DFT results

According to rev-vdW-DF2, Si2H6 on Si-terminated tetragonal MoSi2(112) with 16.9 preadsorbed F atoms per nm² (surface cell area 1.24 nm²) (remark: the surface itself rearranges; the layer has a lower arrangement that the search missed; may include a further rebuilding of the surface) has a longest Si-H bond length in the adsorbate of 1.50 Å and a silicon–silicon bond length in the adsorbate of 2.35 Å.